Within HSE06, rhombohedral SrRbCsS$_{2}$O$_{8}$ (R3m) (on the lattice of CsRbSrSe2O8) is found to have a calculated minimum direct energy gap of 7.153 eV.

Within PBEsol+D3, Rb2KTeH (P4/mmm) (under uniaxial strain of +3% in the [100] direction) is found to have a calculated minimum direct energy gap of 2.383 eV.

Within GW (G0W0@r2SCAN), orthorhombic Al$_{2}$NP (Pmn2$_{1}$) (+1.5% biaxial strain in the (001) plane) is found to have a calculated minimum direct energy gap of 1.477 eV.

rhombohedral SrLi$_{4}$As$_{2}$ (R$\bar{3}$m) (on the lattice of Li4SrP2) was studied in LDA, where its calculated minimum direct energy gap equals 1.505 eV.